Relaxed structures from a DFT study of Ir on Al's site in InAl3P4 (P-43m)

They can include metastable forms and reference structures, such as a clean host or a free molecule. Learned potentials proposed many of the starting structures, and made any amorphous part.

A periodic cell (Al17In6IrP24, charge -1, net moment 3 μB), relaxed in HSE06:
48
Lattice="-5.5794 -5.5794 5.5794 -5.5794 5.5794 5.5794 -5.5794 0 -11.1589" pbc="T T T"
P -7.033 -1.447 -9.702
Al -8.359 0.01 -8.347
P -7.02 1.48 -7.063
P -9.704 -1.46 -7.026
Al -8.384 -2.812 -5.562
In -11.176 -0.025 -5.558
In -5.614 0.01 -5.598
Al -8.358 2.767 -5.595
P -9.724 -4.097 -4.093
P -12.595 -1.485 -4.093
P -7.044 -1.462 -4.114
P -9.708 1.452 -4.126
Ir -11.162 -2.794 -2.788
Al -5.59 -2.792 -2.786
Al -13.929 -0.011 -2.801
Al -8.39 -0.01 -2.778
Al -2.791 0.007 -2.79
Al -11.16 2.783 -2.79
P -7.046 -4.126 -1.452
P -9.723 -1.486 -1.487
P -4.127 -1.453 -1.453
P -12.614 1.455 -1.454
P -7.036 1.462 -1.459
P -9.709 4.132 -1.456
Al -8.391 -2.774 -0.013
In -16.706 0.01 0.017
In -11.144 -0.024 -0.027
In -5.586 0.005 0.005
Al -8.377 2.794 -0.004
P -9.708 -4.132 1.446
P -12.615 -1.459 1.446
P -7.041 -1.457 1.462
P -9.712 1.458 1.455
P -4.117 1.455 1.453
P -7.034 4.128 1.451
Al -11.16 -2.788 2.777
Al -5.582 -2.787 2.802
Al -13.963 0.01 2.767
Al -8.371 0.01 2.79
Al -5.574 2.789 2.787
P -7.033 -4.131 4.133
P -9.7 -1.46 4.117
P -7.03 1.46 4.125
P -4.117 4.117 4.115
Al -8.349 -2.774 5.593
In -11.153 0.005 5.572
Al -8.365 2.794 5.585
P -9.704 1.461 7.041

A periodic cell (Al17In6IrP24, charge +2), relaxed in DD-RSH-CAM:
48
Lattice="-5.5794 -5.5794 5.5794 -5.5794 5.5794 5.5794 -5.5794 0 -11.1589" pbc="T T T"
P -6.983 1.526 -7.094
Al -8.373 -2.72 -5.597
In -11.134 0.009 -5.595
In -5.525 0.002 -5.579
Al -8.369 2.857 -5.561
P -9.77 -4.047 -4.055
P -7.035 -1.439 -4.137
P -9.699 1.469 -4.148
P -12.549 -1.525 -4.044
Ir -11.163 -2.792 -2.782
Al -8.362 0.027 -2.848
Al -2.791 -0.011 -2.79
Al -11.16 2.792 -2.79
Al -5.587 2.787 -2.763
Al -13.956 0.022 -2.73
P -7.016 -4.118 -1.458
P -9.769 -1.524 -1.532
P -4.115 -1.47 -1.464
P -7.056 1.436 -1.458
P -9.702 4.105 -1.455
P -15.288 -1.441 -1.442
P -12.626 1.475 -1.432
Al -8.361 -2.848 0.009
In -11.189 0.01 0.012
In -5.583 -0.022 -0.016
In -0.057 0.003 -0.005
Al -8.363 2.775 0.005
P -7.053 -1.47 1.435
P -9.689 1.432 1.45
P -9.709 -4.113 1.476
P -12.623 -1.429 1.483
P -4.147 1.461 1.459
P -7.044 4.113 1.46
Al -2.789 0.006 2.722
Al -5.571 -2.793 2.761
Al -8.369 -0.028 2.788
Al -11.144 2.787 2.774
Al -5.601 2.788 2.804
Al -13.953 0.007 2.857
P -7.032 -4.111 4.102
P -9.683 -1.471 4.141
P -4.119 -1.43 4.1
P -7.054 1.432 4.13
Al -8.378 -2.849 5.572
In -11.153 -0.022 5.59
Al -8.377 2.775 5.575
P -9.683 1.433 7.037
P -7.038 4.107 7.035

A periodic cell (Al17In6IrP24, charge +1, net moment 1 μB), relaxed in DD-RSH-CAM:
48
Lattice="-5.5794 -5.5794 5.5794 -5.5794 5.5794 5.5794 -5.5794 0 -11.1589" pbc="T T T"
P -7.046 -1.449 -9.685
P -7.066 1.55 -7.099
P -9.704 -1.449 -7.028
Al -8.333 -2.747 -5.591
In -5.546 0.057 -5.639
Al -8.408 2.833 -5.564
In -11.192 -5.522 -5.523
In -11.166 -0.047 -5.537
P -6.995 -1.421 -4.163
P -9.679 -4.03 -4.052
P -9.712 1.451 -4.131
P -12.617 -1.54 -4.013
Ir -11.163 -2.817 -2.788
Al -8.346 0.007 -2.844
Al -2.79 -0.002 -2.79
Al -11.161 2.792 -2.79
Al -5.58 2.786 -2.788
Al -13.976 0.008 -2.735
P -9.706 -1.547 -1.564
P -6.989 -4.122 -1.466
P -4.114 -1.468 -1.463
P -7.05 1.446 -1.471
P -9.694 4.128 -1.474
P -12.611 1.456 -1.449
Al -8.343 -2.833 -0.016
In -11.155 -0.046 -0.048
In -5.593 -0.017 -0.017
Al -8.37 2.785 -0.009
P -7.053 -1.469 1.443
P -9.695 1.418 1.421
P -9.695 -4.112 1.453
P -12.615 -1.447 1.451
P -4.171 1.459 1.466
P -7.045 4.114 1.461
Al -5.584 -2.79 2.787
Al -13.914 0.01 2.819
Al -8.37 -0.016 2.79
Al -2.825 0.011 2.762
Al -11.13 2.789 2.754
Al -5.612 2.789 2.824
P -7.046 -4.109 4.128
P -9.689 -1.471 4.132
P -7.048 1.42 4.159
P -4.167 4.156 4.163
Al -8.397 -2.83 5.596
In -11.143 -0.017 5.593
Al -8.372 2.787 5.591
P -9.694 1.45 7.052

A periodic cell (Al17In6IrP24), relaxed in DD-RSH-CAM:
48
Lattice="-5.5794 -5.5794 5.5794 -5.5794 5.5794 5.5794 -5.5794 0 -11.1589" pbc="T T T"
P -7.053 -1.425 -9.672
P -7.13 1.575 -7.089
P -9.707 -1.462 -7.005
In -5.572 0.1 -5.683
Al -8.293 -2.769 -5.595
Al -8.447 2.813 -5.561
In -11.166 -5.478 -5.478
In -11.194 -0.091 -5.489
P -6.966 -1.411 -4.18
P -9.606 -4.01 -4.062
P -9.726 1.434 -4.11
P -12.643 -1.561 -3.974
Ir -11.164 -2.877 -2.797
Al -8.34 -0.019 -2.835
Al -2.791 0.01 -2.789
Al -11.16 2.797 -2.79
Al -13.986 -0.013 -2.741
P -9.686 -1.576 -1.607
P -6.975 -4.122 -1.473
P -4.112 -1.462 -1.46
P -12.594 1.438 -1.468
P -7.047 1.458 -1.484
P -9.686 4.151 -1.486
In -11.125 -0.092 -0.097
Al -8.34 -2.81 -0.046
In -5.604 -0.01 -0.018
Al -8.377 2.795 -0.019
P -9.684 -4.109 1.43
P -12.608 -1.462 1.427
P -7.052 -1.468 1.449
P -9.702 1.411 1.404
P -4.187 1.457 1.473
P -7.048 4.12 1.46
Al -11.121 2.792 2.744
Al -11.151 -2.793 2.772
Al -5.592 -2.788 2.808
Al -13.888 0.017 2.78
Al -8.371 -0.005 2.789
Al -2.847 0.023 2.801
Al -5.622 2.79 2.835
P -9.69 -1.471 4.13
P -7.057 -4.107 4.15
P -7.043 1.412 4.177
P -4.2 4.166 4.18
Al -8.401 -2.808 5.627
In -11.135 -0.009 5.594
Al -8.365 2.797 5.602
P -9.697 1.461 7.064

A periodic cell (Al17In6IrP24, charge -1, net moment 1 μB), relaxed in DD-RSH-CAM:
48
Lattice="-5.5794 -5.5794 5.5794 -5.5794 5.5794 5.5794 -5.5794 0 -11.1589" pbc="T T T"
P -7.035 -1.397 -9.674
Al -8.376 0.083 -8.335
P -9.671 -1.444 -7.037
P -7.125 1.616 -7.001
Al -8.272 -2.792 -5.647
In -5.609 0.101 -5.645
In -11.131 -5.481 -5.52
In -11.193 -0.102 -5.519
Al -8.467 2.788 -5.509
P -9.615 -3.97 -4.159
P -6.995 -1.433 -4.164
P -12.597 -1.618 -4.062
P -9.748 1.402 -4.075
Ir -11.161 -2.933 -2.794
Al -13.926 -0.085 -2.798
Al -8.398 -0.087 -2.78
Al -2.791 0.006 -2.788
Al -11.16 2.798 -2.79
Al -5.608 2.787 -2.808
P -9.726 -1.623 -1.515
P -4.114 -1.461 -1.451
P -12.573 1.403 -1.504
P -7.078 1.444 -1.48
P -9.705 4.182 -1.485
P -7.001 -4.109 -1.447
In -11.124 -0.1 -0.063
Al -8.35 -2.784 0.003
In -5.602 0.004 -0.013
Al -8.397 2.808 -0.026
P -9.711 1.436 1.422
P -9.696 -4.114 1.456
P -7.023 -1.457 1.477
P -12.646 -1.442 1.458
P -4.16 1.47 1.45
P -7.049 4.12 1.452
Al -5.556 -2.79 2.807
Al -8.371 0.012 2.79
Al -13.941 0.082 2.758
Al -11.144 2.796 2.764
Al -5.6 2.794 2.815
P -7.046 -4.11 4.125
P -9.717 -1.46 4.102
P -7.031 1.434 4.161
P -4.168 4.14 4.162
Al -8.392 -2.783 5.579
In -11.137 0.002 5.591
Al -8.345 2.809 5.608
P -9.666 1.446 7.06

A periodic cell (Al17In6IrP24, charge -2, net moment 2 μB), relaxed in DD-RSH-CAM:
48
Lattice="-5.5794 -5.5794 5.5794 -5.5794 5.5794 5.5794 -5.5794 0 -11.1589" pbc="T T T"
P -7.045 -1.423 -9.681
Al -8.388 0.023 -8.306
P -7.091 1.516 -7.054
P -9.71 -1.48 -7.006
Al -8.334 -2.827 -5.571
In -5.63 0.053 -5.643
Al -8.405 2.751 -5.586
In -11.11 -5.528 -5.52
In -11.2 -0.069 -5.509
P -9.645 -4.069 -4.106
P -7.016 -1.449 -4.127
P -9.722 1.436 -4.098
P -12.597 -1.528 -4.032
Ir -11.161 -2.895 -2.797
Al -5.58 -2.788 -2.799
Al -8.386 -0.036 -2.765
Al -2.792 0.018 -2.789
Al -11.161 2.786 -2.79
P -7.029 -4.121 -1.459
P -9.725 -1.535 -1.549
P -4.123 -1.449 -1.452
P -12.599 1.438 -1.48
P -7.039 1.477 -1.471
P -9.697 4.154 -1.476
In -11.118 -0.069 -0.076
Al -8.389 -2.748 -0.046
In -5.596 0.014 0.002
Al -8.386 2.807 -0.014
P -9.692 -4.124 1.426
P -12.609 -1.478 1.426
P -9.716 1.453 1.438
P -7.044 -1.455 1.468
P -4.132 1.459 1.462
P -7.039 4.133 1.452
Al -13.93 0.02 2.73
Al -11.151 -2.788 2.76
Al -5.594 -2.786 2.82
Al -8.371 0.024 2.791
Al -5.584 2.792 2.8
P -9.698 -1.459 4.111
P -7.027 1.454 4.143
P -4.145 4.127 4.127
P -7.05 -4.123 4.154
Al -8.352 -2.747 5.627
In -11.142 0.013 5.575
Al -8.355 2.807 5.596
P -9.705 1.479 7.053
Al -8.356 -0.033 8.345

A periodic cell (Al17In6IrP24, charge +4, net moment 2 μB), relaxed in DD-RSH-CAM with forces of up to 0.11 eV/Å left:
48
Lattice="-5.5794 -5.5794 5.5794 -5.5794 5.5794 5.5794 -5.5794 0 -11.1589" pbc="T T T"
P -6.976 1.553 -7.113
P -9.704 4.126 -7.03
Al -8.363 -2.714 -5.621
In -11.113 0.016 -5.618
In -5.507 -0.02 -5.559
Al -8.381 2.861 -5.548
P -7.049 -1.454 -4.119
P -9.698 1.466 -4.137
P -12.603 4.104 -4.127
P -9.772 -4.015 -4.016
P -12.561 -1.534 -4.013
Ir -11.161 -2.777 -2.778
Al -8.356 0.031 -2.842
Al -2.786 -0.031 -2.789
Al -11.16 2.786 -2.79
Al -13.97 0.025 -2.729
Al -5.595 2.785 -2.749
P -7.031 -4.094 -1.472
P -9.765 -1.513 -1.549
P -4.107 -1.465 -1.452
P -7.059 1.44 -1.449
P -12.633 1.474 -1.442
P -9.711 4.094 -1.445
Al -8.369 -2.836 0.009
In -11.21 0.014 0.029
In -5.571 -0.014 -0.014
In -0.069 -0.018 -0.033
Al -8.365 2.767 0.012
P -7.057 -1.464 1.429
P -9.681 1.423 1.448
P -9.707 -4.1 1.493
P -12.633 -1.431 1.496
P -4.118 1.483 1.477
P -7.046 4.115 1.452
Al -5.575 -2.792 2.741
Al -2.787 -0.023 2.711
Al -8.372 -0.037 2.783
Al -11.118 2.783 2.778
Al -5.613 2.781 2.8
Al -13.949 -0.022 2.881
P -7.028 -4.1 4.088
P -9.686 -1.465 4.138
P -4.122 -1.434 4.086
P -7.067 1.422 4.127
Al -8.376 -2.843 5.544
In -11.162 -0.026 5.579
Al -8.37 2.773 5.569
P -9.679 1.444 7.029

A periodic cell (Al17In6IrP24, charge -4), relaxed in DD-RSH-CAM:
48
Lattice="-5.5794 -5.5794 5.5794 -5.5794 5.5794 5.5794 -5.5794 0 -11.1589" pbc="T T T"
P -7.035 -1.412 -9.683
Al -8.347 0.039 -8.262
P -7.006 1.536 -7.097
P -9.712 -1.48 -6.991
In -5.711 0.037 -5.614
Al -8.352 2.701 -5.622
Al -8.405 -2.874 -5.52
In -11.226 -0.061 -5.505
P -7.081 -1.478 -4.074
P -9.724 1.442 -4.102
P -9.743 -4.046 -4.046
P -12.574 -1.536 -4.047
Ir -11.167 -2.803 -2.781
Al -5.624 -2.778 -2.76
Al -2.799 0.033 -2.781
Al -11.169 2.772 -2.781
Al -8.441 -0.034 -2.71
P -9.751 -1.536 -1.516
P -12.611 1.443 -1.458
P -7.041 1.506 -1.451
P -9.726 4.166 -1.454
P -7.086 -4.111 -1.444
P -4.136 -1.432 -1.438
In -11.107 -0.062 -0.062
Al -8.432 -2.708 -0.02
In -5.598 0.042 0.026
Al -8.41 2.827 -0.001
In -16.627 0.037 0.054
P -9.721 -4.135 1.436
P -12.625 -1.478 1.425
P -7.042 -1.43 1.504
P -9.738 1.497 1.481
P -4.097 1.469 1.463
P -7.041 4.146 1.457
Al -13.991 0.034 2.703
Al -11.165 -2.768 2.754
Al -5.596 -2.771 2.844
Al -8.381 0.061 2.804
Al -5.555 2.803 2.786
P -9.72 -1.434 4.103
P -7.021 1.5 4.12
P -7.038 -4.136 4.164
Al -8.321 -2.708 5.62
In -11.163 0.044 5.571
Al -8.35 2.827 5.602
P -9.717 1.501 7.051
Al -8.311 -0.035 8.305
P -9.675 -1.474 9.675

A periodic cell (Al17In6IrP24, charge -3, net moment 1 μB), relaxed in DD-RSH-CAM:
48
Lattice="-5.5794 -5.5794 5.5794 -5.5794 5.5794 5.5794 -5.5794 0 -11.1589" pbc="T T T"
P -7.022 -1.415 -9.69
Al -8.333 0.065 -8.303
P -7.026 1.564 -7.064
P -9.66 -1.474 -7.024
Al -8.342 -2.875 -5.581
In -5.669 0.053 -5.627
Al -8.391 2.704 -5.587
In -11.067 -5.527 -5.542
In -11.199 -0.102 -5.535
P -9.707 -4.014 -4.104
P -12.599 -1.585 -4.113
P -7.04 -1.481 -4.118
P -9.731 1.4 -4.096
Ir -11.158 -2.806 -2.794
Al -5.596 -2.795 -2.788
Al -2.79 0.008 -2.793
Al -11.156 2.769 -2.793
Al -8.423 -0.088 -2.738
P -9.711 -1.587 -1.477
P -4.124 -1.455 -1.45
P -12.584 1.402 -1.495
P -7.055 1.464 -1.474
P -9.712 4.166 -1.475
P -7.05 -4.116 -1.442
In -11.111 -0.099 -0.06
Al -8.377 -2.741 0.015
In -5.593 0.019 0.004
Al -8.398 2.81 -0.024
P -9.709 -4.139 1.444
P -12.651 -1.47 1.432
P -9.72 1.465 1.446
P -4.106 1.467 1.439
P -7.036 4.128 1.442
P -7.006 -1.448 1.505
Al -11.186 -2.786 2.743
Al -13.98 0.065 2.714
Al -5.551 -2.787 2.828
Al -8.367 0.036 2.787
Al -5.564 2.788 2.782
P -7.029 -4.14 4.128
P -9.728 -1.451 4.068
P -7.015 1.467 4.128
P -4.116 4.097 4.112
Al -8.357 -2.741 5.557
In -11.141 0.017 5.567
Al -8.338 2.812 5.596
P -9.681 1.464 7.046
Al -8.312 -0.089 8.309

A periodic cell (Al17In6IrP24, charge +3, net moment 1 μB), relaxed in DD-RSH-CAM:
48
Lattice="-5.5794 -5.5794 5.5794 -5.5794 5.5794 5.5794 -5.5794 0 -11.1589" pbc="T T T"
P -6.986 1.553 -7.119
Al -8.374 -2.712 -5.614
In -11.124 0.013 -5.594
In -5.51 -0.017 -5.553
Al -8.367 2.864 -5.546
P -7.045 -1.443 -4.131
P -9.697 1.473 -4.147
P -12.607 4.1 -4.125
P -9.766 -4.014 -4.027
P -12.566 -1.529 -4.034
Ir -11.164 -2.778 -2.781
Al -8.356 0.036 -2.847
Al -2.787 -0.017 -2.791
Al -11.16 2.783 -2.789
Al -5.591 2.79 -2.753
Al -13.965 0.032 -2.732
P -7.033 -4.104 -1.472
P -9.756 -1.524 -1.539
P -4.104 -1.472 -1.463
P -7.048 1.434 -1.451
P -9.712 4.099 -1.452
P -15.281 -1.449 -1.448
P -12.63 1.477 -1.433
Al -8.355 -2.843 0.015
In -11.201 0.012 0.011
In -5.575 -0.024 -0.017
In -0.067 -0.02 -0.029
Al -8.362 2.771 0.003
P -7.046 -1.464 1.432
P -9.676 1.423 1.447
P -9.713 -4.101 1.48
P -12.62 -1.427 1.489
P -4.122 1.474 1.474
P -7.049 4.111 1.458
Al -2.786 -0.019 2.717
Al -5.569 -2.788 2.751
Al -8.37 -0.046 2.79
Al -11.134 2.78 2.77
Al -5.612 2.778 2.806
Al -13.954 -0.015 2.866
P -7.026 -4.098 4.098
P -9.692 -1.469 4.142
P -4.125 -1.428 4.096
P -7.069 1.425 4.133
Al -8.382 -2.842 5.56
In -11.162 -0.021 5.585
Al -8.379 2.769 5.582
P -9.694 1.431 7.033

A periodic cell (Al17In6IrP24), relaxed in DD-RSH-CAM:
48
Lattice="-5.5794 -5.5794 5.5794 -5.5794 5.5794 5.5794 -5.5794 0 -11.1589" pbc="T T T"
P -7.03 -1.429 -9.688
Al -8.35 0.064 -8.375
P -9.665 -1.432 -7.052
P -7.04 1.581 -7.033
In -11.157 -5.525 -5.557
Al -8.327 -2.776 -5.62
In -11.167 -0.059 -5.56
In -5.582 0.054 -5.608
Al -8.414 2.805 -5.538
P -9.704 -4.001 -4.125
P -12.616 -1.579 -4.121
P -7.017 -1.445 -4.146
P -9.724 1.422 -4.106
Ir -11.161 -2.792 -2.788
Al -13.93 -0.054 -2.786
Al -8.393 -0.053 -2.793
Al -2.791 -0.009 -2.79
Al -11.161 2.788 -2.789
Al -5.615 2.789 -2.795
P -9.706 -1.578 -1.454
P -4.117 -1.467 -1.453
P -12.599 1.424 -1.473
P -7.072 1.437 -1.47
P -9.709 4.15 -1.472
P -7.016 -4.114 -1.444
Al -8.34 -2.813 0.041
In -11.152 -0.055 -0.021
In -5.595 -0.007 -0.01
Al -8.385 2.795 -0.015
P -9.706 1.44 1.437
P -4.146 1.464 1.445
P -9.707 -4.12 1.477
P -7.023 -1.459 1.48
P -12.654 -1.43 1.472
P -7.043 4.114 1.452
Al -5.548 -2.789 2.794
Al -8.371 0.002 2.79
Al -13.968 0.065 2.795
Al -11.15 2.789 2.777
Al -5.592 2.788 2.803
P -7.036 -4.118 4.103
P -9.718 -1.463 4.099
P -7.035 1.438 4.146
P -4.145 4.131 4.146
Al -8.401 -2.813 5.541
In -11.144 -0.007 5.586
Al -8.356 2.795 5.596
P -9.671 1.437 7.05

A periodic cell (Al17In6IrP24, charge -2), relaxed in DD-RSH-CAM:
48
Lattice="-5.5794 -5.5794 5.5794 -5.5794 5.5794 5.5794 -5.5794 0 -11.1589" pbc="T T T"
P -7.022 -1.391 -9.679
Al -8.322 0.127 -8.322
P -9.624 -1.436 -7.047
P -7.053 1.661 -7.015
Al -8.289 -2.835 -5.635
In -5.645 0.102 -5.634
In -11.096 -5.475 -5.528
In -11.192 -0.134 -5.533
Al -8.451 2.743 -5.525
P -9.684 -3.919 -4.142
P -7.01 -1.458 -4.149
P -9.752 1.375 -4.07
Ir -11.161 -2.784 -2.792
Al -13.896 -0.132 -2.83
Al -2.794 -0.003 -2.789
Al -11.161 2.784 -2.788
Al -5.646 2.795 -2.827
Al -8.428 -0.133 -2.75
P -12.57 1.375 -1.509
P -7.094 1.439 -1.485
P -9.717 4.188 -1.48
P -7.024 -4.104 -1.429
P -9.684 -1.662 -1.423
P -4.12 -1.46 -1.441
In -11.125 -0.131 -0.051
In -5.606 0.015 -0.005
Al -8.405 2.812 -0.03
Al -8.325 -2.775 0.078
P -9.723 1.446 1.425
P -4.136 1.475 1.434
P -7.044 4.121 1.444
P -9.714 -4.128 1.475
P -12.695 -1.433 1.463
P -6.985 -1.444 1.526
Al -13.994 0.127 2.744
Al -5.519 -2.788 2.827
Al -8.37 0.033 2.789
Al -11.158 2.79 2.781
Al -5.585 2.79 2.8
P -7.032 -4.128 4.105
P -9.753 -1.446 4.054
P -4.153 4.119 4.149
P -7.018 1.444 4.157
Al -8.416 -2.776 5.505
In -11.134 0.011 5.583
Al -8.335 2.812 5.61
P -7.058 -1.658 7.002
P -9.65 1.439 7.062

A periodic cell (Al17In6IrP24, charge -1, net moment 3 μB), relaxed in DD-RSH-CAM:
48
Lattice="-5.5794 -5.5794 5.5794 -5.5794 5.5794 5.5794 -5.5794 0 -11.1589" pbc="T T T"
P -7.035 -1.448 -9.699
Al -8.363 0.008 -8.345
P -7.029 1.479 -7.061
P -9.702 -1.465 -7.026
Al -8.38 -2.814 -5.563
In -11.176 -0.024 -5.558
In -5.614 0.009 -5.598
Al -8.362 2.765 -5.593
P -9.716 -4.099 -4.094
P -12.604 -1.483 -4.095
P -7.045 -1.463 -4.112
P -9.707 1.452 -4.121
Ir -11.162 -2.794 -2.788
Al -5.591 -2.792 -2.785
Al -13.933 -0.009 -2.803
Al -8.387 -0.008 -2.776
Al -2.791 0.007 -2.789
Al -11.16 2.784 -2.79
P -7.048 -4.125 -1.452
P -9.714 -1.484 -1.485
P -4.125 -1.456 -1.456
P -12.615 1.456 -1.458
P -7.036 1.466 -1.46
P -9.705 4.131 -1.458
Al -8.387 -2.771 -0.011
In -16.705 0.009 0.016
In -11.143 -0.023 -0.026
In -5.585 0.004 0.004
Al -8.378 2.794 -0.004
P -9.705 -4.131 1.446
P -12.617 -1.463 1.446
P -7.042 -1.458 1.466
P -9.711 1.461 1.457
P -4.116 1.456 1.454
P -7.036 4.126 1.454
Al -11.159 -2.789 2.775
Al -5.583 -2.788 2.803
Al -13.959 0.008 2.765
Al -8.371 0.012 2.79
Al -5.573 2.789 2.786
P -7.036 -4.13 4.133
P -9.699 -1.461 4.112
P -7.032 1.462 4.123
P -4.115 4.115 4.113
Al -8.353 -2.772 5.591
In -11.152 0.004 5.572
Al -8.364 2.795 5.585
P -9.704 1.465 7.041
